Simulation summary

- rhombohedral lanthanum aluminate [R-3c], Er dopant on a La site (Er_La): r2SCAN nearest-neighbour distance dNN of Er (neighbour: O), charge 0 2.37 Å, off-centre displacement of the Er atom at charge 0 0.08 Å